DFT results

| Crystal | Case | Functional | Result |
|---|---|---|---|
| magnesium-doped Hf0.5Zr0.5O2 in the polar Pca2_1 phase, Mg on 9.38% of cation sites with compensating V_O on 4.69% of O sites | zero external stress, random alloy modelled by one Zr15Hf14Mg3O61 SQS | r2SCAN+rVV10 | mean Born charge of magnesium 2.28 e; mean Born charge of hafnium 5.11 e; mean Born charge of zirconium 5.28 e; mean Born charge of oxygen -2.58 e |
| one W atom on free-standing monolayer GaSe with one Se vacancy in the upper face | where it lands from below | r2SCAN+rVV10 | QTAIM charge of W 0.89 e; m_Hirshfeld(W) 1.40 μ_B; total magnetisation 2 μ_B; shortest tungsten–selenium distance 2.45 Å; shortest tungsten–gallium distance 2.47 Å |